DFT results

K2SrZn2SeS3 [Cm]; DFT (r2SCAN) (remark: doubtful); hole effective mass (harmonic mean over directions) 0.938 mₑ
MgPd2Cu [P4/mmm], neutral Mg vacancy, 32-atom cell, from the pure elements; DFT (r2SCAN); defect formation enthalpy ΔHf 2.42 eV
intermetallic Au5Ag, (10-10) surface slab, approximately 9 Å in thickness, {11-20}-oriented in the parent hexagonal frame, magnesium in place of the outermost gold; DFT (PBEsol) (remark: doubtful); DOS within ~0.2 eV of EF 0.370 states/eV per atom
tetragonal niobium nitride (Nb4N5) [No. 87], C substituting for N (5-fold site), site fraction 1/20; DFT (r2SCAN); substitution energy 1.60 eV
cubic palladium triphosphide [No. 204], Se substituting for P, site fraction 1/24; DFT-LDA (remark: doubtful: it includes the strain energy of another functional's geometry); substitution energy 0.84 eV
trigonal cesium sodium cadmium antimonide (CsNaCd2Sb2) [No. 164], (11-20) surface, 7.3 Å slab; r2SCAN+D3(BJ)-ATM; E_vac − E_CBM 3.35 eV
orthorhombic magnesium cadmium selenide (MgCd2Se3) [No. 44], (010) surface, 12.8 Å slab; HSEsol; calculated minimum direct band gap 2.426 eV
Sc3Ir2Ni [P4/mmm], (101) surface, 12.0 Å film; WC (remark: doubtful: it includes the strain energy of another functional's geometry); specific surface energy 2.20 J m-2
rhombohedral intermetallic Zr2V3W [No. 166], neutral missing Zr atom, 24 atoms per supercell; DFT (PBEsol); DOS within ~0.4 eV of EF 1.427 states/eV per atom
InSnI3 [C2/m], (001) surface, 11.6 Å film; DFT (PBEsol); E_vac − E_CBM 3.71 eV
HfTaNi6 [P-6m2]; r2SCAN+rVV10; DOS within ~0.4 eV of EF 0.430 states/eV per atom
orthorhombic intermetallic Ta4CoNi [No. 67]; DFT (PBEsol); heat of formation -0.26 eV per atom
orthorhombic ordered Ta0.5Nb1.5C [No. 31]; DFT (PBEsol); DOS within ~0.4 eV of EF 0.403 states/eV per atom
Ag2SbTe2Se [Cmc21]; r2SCAN+rVV10 (remark: doubtful: it includes the strain energy of another functional's geometry); heat of formation -0.03 eV per atom
intermetallic FePt8, (100) surface slab, ~8 Å thick ({110} of the parent cubic lattice); DFT (PBEsol); DOS within ~0.2 eV of EF 1.337 states/eV per atom; spin polarization near the Fermi level -3.10 %; largest atomic spin magnetic moment 3.245 Bohr magnetons
monoclinic nickel(II) tungstate (001) surface [No. 14], 7.5 Å slab; PBEsol+U; largest atomic spin magnetic moment 1.730 Bohr magnetons